LiBiF6 [P312] / PET-MAD-S 1.6 (machine-learned potential) / Hill shear modulus 21.48 GPa / Hill-averaged Young's modulus 50.62 GPa / elastic constant C11 53.61 GPa / elastic constant C12 8.90 GPa / elastic constant C13 11.43 GPa / elastic constant C33 67.12 GPa
tetragonal ScHfZn4 [No. 123] / PET-MAD-S 1.6 (machine-learned potential) / Hill shear modulus 46.63 GPa / Hill-averaged Young's modulus 118.8 GPa / elastic constant C11 123.7 GPa / elastic constant C12 72.86 GPa / elastic constant C13 62.59 GPa / elastic constant C33 142.6 GPa
rhombohedral Fe2Ni2Al [No. 166] / PET-OMat-S (machine-learned potential) / Hill shear modulus 45.63 GPa / Hill-averaged Young's modulus 125.8 GPa / elastic constant C11 309.8 GPa / elastic constant C12 130.6 GPa / elastic constant C13 87.41 GPa / elastic constant C33 320.2 GPa
rhombohedral SrIrZn2 [No. 160] / SevenNet-l3i5 (machine-learned potential) / Hill shear modulus 18.55 GPa / Hill-averaged Young's modulus 50.75 GPa / elastic constant C11 137.8 GPa / elastic constant C12 79.08 GPa / elastic constant C13 26.18 GPa / elastic constant C33 82.03 GPa
rhombohedral LaAlB2O6 [No. 148] / SevenNet-0 (machine-learned potential) / Hill shear modulus 58.94 GPa / Hill-averaged Young's modulus 155.3 GPa / elastic constant C11 302.2 GPa / elastic constant C12 110.8 GPa / elastic constant C13 90.08 GPa / elastic constant C33 160.2 GPa
ZnInAsSe [R3m] / DFT-PBEsol / Hill shear modulus 26.06 GPa / Hill-averaged Young's modulus 67.93 GPa / elastic constant C11 97.85 GPa / elastic constant C12 39.95 GPa / elastic constant C13 34.25 GPa / elastic constant C33 105.9 GPa
Cd2Zn3STe4 [R3m] / Stillinger-Weber (force field) / Hill shear modulus 21.23 GPa / Hill-averaged Young's modulus 56.10 GPa / elastic constant C11 78.63 GPa / elastic constant C12 38.04 GPa / elastic constant C13 36.50 GPa / elastic constant C33 91.99 GPa
orthorhombic PbSiO4 [No. 20] / DFT-r2SCAN / Hill shear modulus 12.74 GPa / Hill-averaged Young's modulus 31.15 GPa / highest Γ-point phonon frequency of the simulation cell 1001 cm⁻¹ / Poisson's ratio (Voigt–Reuss–Hill average) 0.223 / longitudinal acoustic velocity (polycrystalline average) 2.525 km/s / polycrystalline shear wave velocity 1.507 km/s
orthorhombic Co4Pd [No. 71] / EAM (force field) / Hill shear modulus 54.82 GPa / Hill-averaged Young's modulus 148.9 GPa / Poisson's ratio (Voigt–Reuss–Hill average) 0.358 / longitudinal acoustic velocity (polycrystalline average) 5.128 km/s / polycrystalline shear wave velocity 2.411 km/s / Debye temperature from elastic constants 352.4 K
Ba4SeS5 [Cm] / DFT-PBEsol / Hill shear modulus 16.62 GPa / Hill-averaged Young's modulus 43.80 GPa / highest Γ-point phonon frequency of the simulation cell 398.9 cm⁻¹ / enthalpy of mixing ΔH_mix from the Cmc21 end members Ba2Se3 and Ba2S3 0.625 meV atom⁻¹ / Poisson's ratio (Voigt–Reuss–Hill average) 0.318 / longitudinal acoustic velocity (polycrystalline average) 3.686 km/s
cubic RuNi3Si8 [No. 221] / MACE-MPA-0 (machine-learned potential) / Hill shear modulus 39.35 GPa / Hill-averaged Young's modulus 109.3 GPa / elastic constant C11 199.8 GPa / elastic constant C12 146.1 GPa / elastic constant C44 50.80 GPa / Poisson's ratio (Voigt–Reuss–Hill average) 0.389
trigonal CsKAsH [No. 156] / MACE-MPA-0 (machine-learned potential) / Hill shear modulus 4.34 GPa / Hill-averaged Young's modulus 11.42 GPa / elastic constant C11 23.63 GPa / elastic constant C12 11.82 GPa / elastic constant C13 6.35 GPa / elastic constant C33 9.41 GPa